Simulation summary

am-Ga2O3, O atom (bonded to 3 Ga; 3.52 Å from the defect) at an O vacancy (charge +2; the missing O was bonded to 2 Ga; nearest metals Ga at 2.4 Å, Ga at 2.7 Å, Ga at 3.0 Å, Ga at 3.3 Å and Ga at 3.5 Å) by DFT (r2SCAN) (remark: such values missed their lab check; a learned potential made the glass) → ¹⁷O quadrupole coupling constant (C_Q) 5.75 MHz, electric-field-gradient (EFG) asymmetry η 0.34
c-boron phosphide, Ti_B, 1×10²⁰ cm⁻³ defects in the +1 charge state, Ti displaced from the lattice site on relaxation, without phonon–carrier scattering by PBEsol (partly with r²SCAN force constants) + T-matrix and Boltzmann transport (remark: the same calculation in r2SCAN missed its lab check on dopants that give free carriers; from a small supercell, whose images affect the defect strongly) → defect contribution to the mean phonon scattering rate at 1.5 THz 0.23 ns⁻¹, defect contribution to the mean phonon scattering rate at 2 THz 0.77 ns⁻¹, defect contribution to the mean phonon scattering rate at 3 THz 5.5 ns⁻¹, defect contribution to the mean phonon scattering rate at 4 THz 46 ns⁻¹, defect contribution to the mean phonon scattering rate at 6 THz 170 ns⁻¹, defect contribution to the mean phonon scattering rate at 8 THz 160 ns⁻¹
a-SiCN:H (21 at.% H, Si46N32C26H28), one NH3 molecule, at the diffusion bottleneck of one model cell, within a ring of 9 silicon, 4 carbon and 5 nitrogen atoms, centred 1.39 Å from the nearest atom of the undistorted glass, with a closest contact of 1.69 Å between H and H by rev-vdW-DF2 on r²SCAN+rVV10 geometries (remark: not checked against measurements; the glass is a bond-switching model; for the intact gas, which may also react with the glass) → permeation energy barrier ΔE_perm (top of the easiest pathway through the glass, with the free gas as zero) 2.02 eV, E_TS − E_min for diffusion (TS: highest point of the easiest path through the glass, min: lowest-energy site) 2.46 eV
AlTi2N (P6_3/mmc), neutral V_Al by RPBE on r²SCAN geometries (remark: not checked against measurements) → formation energy relative to bulk Al 2.94 eV
gaseous Co(MeCp)H, name: hydrido(methylcyclopentadienyl)cobalt by ωB97M-V without VV10//ωB97X-D3(BJ) → dipole moment 1.78 D
c-[C(CH(CH3)2)CH(O)CHC(CH3)CHCH]* → c-[C(CH(CH3)2)CH(O)CHC(CH2)CHCH]* + H* on Ru(0001) by r²SCAN+rVV10//rev-vdW-DF2 (remark: not checked against measurements) → reaction energy with each species adsorbed separately -0.68 eV
a-InGaZnO4 at a low density of 5.24 g/cm³, O atom (bonded to 3 In and 1 Zn; 3.86 Å from the defect) at interstitial H (charge -1; as H on metal; nearest metals Zn at 1.6 Å, Zn at 2.6 Å, Ga at 2.7 Å, Zn at 3.1 Å and In at 3.1 Å) by DFT (r2SCAN) (remark: such values missed their lab check; a learned potential made the glass; usually not the lowest form at this charge; the sign means little, as η is near 1) → ¹⁷O quadrupole coupling constant (C_Q) 2.53 MHz, electric-field-gradient (EFG) asymmetry η 0.97
the aqueous equilibrium [Ni(H2O)6]²⁺ + Br⁻ ⇌ [NiBr(H2O)5]⁺ + H2O by ωB97M-V/SMD//B3LYP-D4 with 12 explicit outer waters (remark: this method missed its lab check; the method's mean absolute error on like measurements is 1.8 log units) → log K for binding at 25 °C -0.3, standard-state reaction Gibbs free energy (25 °C) 1.5 kJ mol⁻¹
PdSr2 (Pnma), geometry optimized at the r²SCAN level, axis convention b < a < c by hybrid DFT (HSE06) → average Fermi velocity 4.69 ×10⁵ m/s
monoclinic (P21/c) Hf0.75Zr0.25O2 with Ba on 3.12% of the cation sites and compensating vacancies on 1.56% of the O sites, stress-free, one quasi-random Hf23Zr8BaO63 cell by DFT (PBEsol) (remark: not checked against measurements) → mean optical dielectric constant 5.03
clean Ga-adatom GaN(000-1)-(2×2) surface, reaction GaH(g) → GaH* (adsorption of a growth species), slab model with a 1.05 nm² lateral cell by RPBE//r²SCAN+rVV10 (remark: not checked against measurements; a bond of the slab itself opens; includes a rearrangement of the surface) → adsorption energy E(surface + adsorbate) − E(surface) − E(free adsorbate) -2.65 eV
Co/Si-terminated CoSi(100) slab with Cl substituted for one of its top-layer Si atoms, Cl moves off-site on relaxation by RPBE on rescaled rev-vdW-DF2 geometries (remark: the same calculation in rev-vdW-DF2 missed its lab check on pure metals; the clean slab may be magnetic) → formation energy of substitutional Cl on the Si site relative to HCl(g) − 1/2 H2(g) and Si(s) 0.84 eV
the gas-phase reaction Al(CH3)2Cp → Al(CH3)Cp + CH3 by r²SCAN+rVV10//PBE0-D3(BJ) (remark: not checked against measurements) → molar enthalpy of reaction at 298 K 297.1 kJ mol⁻¹
Nb(110) + 7.3 F nm⁻² (terrace), etch step *NbF3 + *F → NbF4(g) (the Nb is an adatom, and takes F from the terrace), periodic surface cell, 1.23 nm² in area by r²SCAN+rVV10 (remark: the open-shell product is less sure) → zero-point vibrational energy correction to the reaction energy, final state the separated products -0.02 eV
W (110), bare, reaction HfCp(NMe2)3 → C11H22HfN3* + H* (by C-H scission; HfCp(NMe2)3 = (cyclopentadienyl)tris(dimethylamido)hafnium) at a full inhibitor layer of iodoethane (bound by EtI → C2H4* + I* + ½ H2; 2.7 per nm²), less one molecule per cell,, supercell area 1.48 nm², p_gas = 10 Pa by transition-state theory on r²SCAN+rVV10 (remark: not checked against measurements; an unconfirmed saddle; the inhibitors move aside, over an unknown barrier; the reference layer relaxed to a lower form; with estimated vibrations) → E_a(from adsorbed state, 250 °C) in the Arrhenius rate law 0.64 eV, log10 of the pre-exponential factor for the reaction from the adsorbed state in s⁻¹ at 250 °C 13.1, log10 of the rate constant from the adsorbed state in s⁻¹ at 250 °C 7.0, lg(k_rev/s⁻¹), T = 250 °C 0.0, log10 of the fraction of impinging molecules that react at 250 °C -3.4
As_Ir in the outermost atomic layer of Ir(111), As moves off-site on relaxation by r²SCAN+rVV10 on rescaled rev-vdW-DF2 geometries (remark: the same calculation in rev-vdW-DF2 missed its lab check on pure metals) → E_subst for As replacing Ir, with μ(As) = E(AsH3, gas) − (3/2)E(H2, gas) and μ(Ir) = E(solid Ir) per atom -0.89 eV, ΔE_seg (this site minus the equivalent site at 4.4 Å depth) -1.91 eV
the gas-phase dissociation WOBr → WO + Br by B2GP-PLYP-D3(BJ)//ωB97X-D3(BJ) (remark: not checked against measurements; a ground state's spin is unsure) → BDE(0 K) 3.88 eV
amorphous InGaZnO_x (In/Ga/Zn molar ratio 1/2/1), O atom (bonded to 4 In; 2.58 Å from the defect) at an O vacancy (charge +2; the missing O was bonded to 2 In and 1 Ga; nearest metals Ga at 2.0 Å, In at 2.0 Å, In at 2.9 Å, In at 3.4 Å and Ga at 3.5 Å) by HSE06 on r²SCAN geometries (remark: such values missed their lab check; a learned potential made the glass; includes a lasting rearrangement of the glass; the sign means little, as η is near 1) → ¹⁷O quadrupole coupling constant (C_Q) -3.63 MHz
a free-standing (101) film of 8 cation layers cut from polar orthorhombic (Pca21) ZrO2, polar axis c, with 2 H2O taken up on each face per 37 Å² cell by r²SCAN+rVV10 (remark: this method missed its lab check; includes the effect of the field from its faces' net charge; it may have no barrier to the lower form; only metastable) → total-energy change on adsorption per H2O added to the pristine slab (negative if stabilizing) -1.806 eV
reaction 1/2 [RhCl(CO)2]2(g) + 1/2 chd(g) → Rh(s) + 1/2 C6H6(g) + 2 CO(g) + HCl(g), chd: 1,3-cyclohexadiene by RPBE//rev-vdW-DF2 (remark: this method missed its lab check, putting depositions too far uphill) → electronic energy change of the reaction, ΔE 1.53 eV, reaction free energy at 200 °C with each gas at 1 bar -0.30 eV, reaction free energy at 300 °C with each gas at 1 bar -0.64 eV, reaction free energy at 400 °C with each gas at 1 bar -0.97 eV
As–Xe pair (neutral atoms, isolated), lowest-lying state found, central collision (b = 0), energy in the centre-of-mass frame by scalar-relativistic r²SCAN (remark: not checked against measurements) → closest-approach distance at 1 eV 2.732 Å, closest-approach distance at 3 eV 2.185 Å, closest-approach distance at 10 eV 1.825 Å, closest-approach distance at 30 eV 1.525 Å, closest-approach distance at 100 eV 1.196 Å, closest-approach distance at 300 eV 0.922 Å
the aqueous cleavage of the Si-O bond of Si(CH3)3-OSiH3 (a cluster model of a low-k organosilicate) by HF with H3PO4, 3 further explicit waters, etchant at 1 mol/L, its parts already together, direct path with no adduct by LC-ωPBE-D3(BJ)/SMD//B3LYP-D4 (remark: this method missed its lab check) → ΔG‡(25 °C, largest rise from reactants or any earlier minimum) 99.5 kJ mol⁻¹, log10 of the Eyring rate constant per bond (s⁻¹) at 25 °C and 1 M preassociated etchant -4.6
aqueous CH2O2, singlet, protonated at carboxyl O; ligand, in any protonation state: formate by ωB97M-V/SMD//B3LYP-D4 with 12 explicit outer waters → average summed intrinsic atomic orbital charge of the outer-sphere waters 0.03 e
bilayer of a-Al2O3 on top of a-In3GaZn2O8, In atom (bonded to 6 O at 2.07 to 2.46 Å; 3.1 Å from the defect's centre; 1.4 Å into the amorphous In3GaZn2O8 from the interface) at interstitial H (charge +1; 1.2 Å into the amorphous Al2O3 from the interface) in a stack by HSE06 ΔSCF (remark: atoms' shifts narrowly missed their lab check; one small model of the interface; includes a wider rearrangement of the stack) → In 3d CLS vs. the same atom with the defect absent 0.42 eV
hydroxylated (101) face of α-cristobalite SiO2 with 4.9 OH nm⁻² present as single silanols, band of the bend of OH bonded to Si (the lower in wavenumber of 2 such; one mode per cell) at the reacting site before the step O-H* + Hf(OMe)4 → O-Hf(OMe)3* + MeOH, computational cell 1.6 nm² in area by r²SCAN+rVV10 (remark: not checked against measurements) → I_IR per cell (E ⊥ surface) 3.0 km/mol
rock salt Al0.67Sc0.33N with compensating vacancies on 2.08% of the cation sites and compensating vacancies on 2.08% of the N sites, cell and ions relaxed to zero stress, single Al31Sc16N47 SQS cell by HSE06 on r²SCAN+rVV10 geometries (remark: this method missed its lab check) → calculated band-gap energy (counting any defect levels) 2.6 eV
P–Cd pair (neutral atoms, isolated), lowest-lying state found, measured from the free-atom dissociation limit by scalar-relativistic LDA (remark: not checked against measurements) → potential energy of interaction with the atoms 1.2 Å apart 43.92 eV, potential energy of interaction with the atoms 1.3 Å apart 28.68 eV, potential energy of interaction with the atoms 1.4 Å apart 18.67 eV, potential energy of interaction with the atoms 1.5 Å apart 11.96 eV, potential energy of interaction with the atoms 1.6 Å apart 7.422 eV, potential energy of interaction with the atoms 1.8 Å apart 2.342 eV
hydroxylated α-Al2O3(0001), with 15.3 bridging OH per nm², N atom (in C6H6N; bonded to H and C, and to 2 Al of the surface; donating 2 H bonds to O) of the adsorbed product of the step OH* + aniline → NHPh* + H2O, coverage 0.73 per nm² by r²SCAN+rVV10 (remark: the product may have lower forms) → length of the N–H bond 1.02 Å, length of the N–C bond 1.40 Å, minimum N–Al bond distance to the substrate 1.92 Å, longest N–Al bond length to the surface 2.10 Å, minimum d(H···A) for hydrogen bonds donated to O 2.07 Å, vertical distance above the highest heavy atom of the adsorbate-free surface 0.2 Å
zinc oxide, nearest-neighbor V_O–V_O pair, energetically preferred configuration in each charge state by hybrid DFT (HSE06) (remark: the pair may not be bound; not checked against measurements) → ΔE_f (q = 0) at a hydrostatic volume change ΔV/V_0 = -1.5% -218 meV, ΔE_f (q = 0) at a hydrostatic volume change ΔV/V_0 = +1.5% 184 meV, ΔE_form (-2% biaxial strain, (001) plane, q = 0) -386 meV, formation energy at -1% strain under [100] uniaxial stress relative to the unstrained crystal, charge state 0, energetically most favourable orientation -50 meV, formation energy at +1% strain under [100] uniaxial stress relative to the unstrained crystal, charge state 0, energetically most favourable orientation 44 meV
the gas-phase dissociation CHFBr → CHF + Br by ωB97M-V//ωB97X-D3(BJ) (remark: not checked against measurements) → BDE(0 K) 2.65 eV
amorphous In-Ga-Zn oxide (In:Ga:Zn = 3:2:1), O atom (bonded to 2 In, 1 Ga and 1 Zn; 3.29 Å from the defect) at an O vacancy (charge 0; the missing O was bonded to 2 In and 2 Ga; nearest metals In at 1.9 Å, Ga at 2.2 Å, In at 2.3 Å, Ga at 2.4 Å and In at 2.9 Å) by DFT (r2SCAN) (remark: such values missed their lab check; a learned potential made the glass) → ¹⁷O quadrupole coupling constant (C_Q) -3.48 MHz, electric-field-gradient (EFG) asymmetry η 0.56
Ru2Si (Pnma), 0.2 atomic percent excess silicon by RPBE + dilute-defect thermodynamics (remark: the same calculation in r2SCAN missed its lab check on diffusion in compounds) → c-axis effective activation energy for diffusion mediated by Ru vacancies at 300 °C, E_f + E_m 2.71 eV, c-axis effective activation energy for diffusion mediated by Si vacancies at 300 °C, E_f + E_m 5.38 eV, effective activation energy of Ru interstitial diffusion along the c axis at 300 °C (formation + migration) 4.62 eV